{"compound": "full-Heusler AlMn₂Ti(110)", "system": "8.3 Å film", "method": "r²SCAN", "remark": "doubtful", "density of electronic states g(E) within roughly 0.2 eV on either side of the Fermi level [states/eV per atom]": 0.583, "spin polarisation near the Fermi level [%]": -7.25, "maximum spin magnetic moment on a single atom [Bohr magnetons]": 3.506}
{"compound": "InRhF6", "space_group": "C2/m", "method": "PET-MAD-S 1.6+D3(BJ) (machine-learned potential)", "lowest ω_opt(Γ) (< 0 if imaginary) [cm-1]": 84.23}
{"compound": "Ge₁₁Sn", "space_group": "R3, no. 146", "system": "point defect Ge_Sn (q = 0), 48-atom cell, Sn-rich", "method": "rVV10", "remark": "doubtful: it includes the strain energy of another functional's geometry", "formation energy E_f [eV]": -0.54}
{"compound": "cubic BaSi₂", "system": "point defect Agᵢ (q = 0), 48-atom cell, Ba-rich", "method": "HSE06", "remark": "doubtful: it includes the strain energy of another functional's geometry", "formation energy E_f [eV]": 2.59}
{"compound": "HfTaNb", "space_group": "P3m1", "method": "PBEsol", "remark": "without LO-TO splitting", "highest Γ-point phonon frequency [cm-1]": 140}
{"compound": "CaPb4S5", "space_group": "Immm", "system": "(100) surface, 8.3 Å film", "method": "PBEsol", "valence band maximum below the vacuum level [eV]": 4.50}
{"compound": "AlCNbZr", "space_group": "P-6m2, no. 187", "method": "SOGGA", "density of electronic states g(E) within roughly 0.2 eV on either side of the Fermi level [states/eV per atom]": 0.387}
{"compound": "BaAgF5", "space_group": "P-1", "method": "SevenNet-l3i5 (machine-learned potential)", "G_VRH [GPa]": 9.15, "Young's modulus E in the Hill approximation [GPa]": 22.52, "ν_VRH": 0.230, "longitudinal wave speed cL in a polycrystal [km s⁻¹]": 2.375, "isotropic aggregate VS [km s⁻¹]": 1.406, "Debye temperature from elastic constants [K]": 178.8}
{"compound": "Ag₂CdS₄Si", "space_group": "Pmn2₁, no. 31", "system": "point defect Cu_Cd, 1 in 4", "method": "r2SCAN+rVV10", "remark": "doubtful: the moment doesn't fit the electron count, so bands are partly filled on this k-mesh", "total magnetic moment per cell [Bohr magnetons]": 0.696, "maximum spin magnetic moment on a single atom [Bohr magnetons]": 0.140}
{"compound": "GaPdRhTi", "space_group": "I-4m2, no. 119", "system": "point defect Sn_Ga, 1 in 8", "method": "r²SCAN", "density of electronic states g(E) within roughly 0.4 eV on either side of the Fermi level [states/eV per atom]": 0.576}
{"compound": "MgNiSc(110)", "space_group": "P4/mmm, no. 123", "system": "9.0 Å film", "method": "PBEsol", "vacuum work function [eV]": 3.66}
{"compound": "Cr3GaC2", "space_group": "P63/mmc", "method": "PBEsol+DMFT", "maximum PM-phase persistent d-shell moment [Bohr magnetons]": 0.531, "max. instantaneous d moment [Bohr magnetons]": 1.979}
{"compound": "Au₁₄CuGe", "space_group": "Amm2, no. 38", "system": "point defect V_Au (q = 0) (site 3 of 7), 32-atom cell, from the pure elements", "method": "PET-MAD-S 1.6 (machine-learned potential)", "formation energy E_f [eV]": 0.32}
{"compound": "Cu₅Mg", "space_group": "C2/m, no. 12", "method": "PBEsol", "remark": "without LO-TO splitting", "highest Γ-point phonon frequency [cm-1]": 327}
{"compound": "Se₂W", "system": "point defect Sc_W in a sheet, 14.3% Sc", "method": "HSE06", "vacuum work function [eV]": 5.46}
{"compound": "O₇SbY₃", "space_group": "Cmcm, no. 63", "method": "r²SCAN", "lattice parameter a [angstrom]": 7.422, "unit-cell parameter b [angstrom]": 10.49, "lattice constant c [angstrom]": 7.462}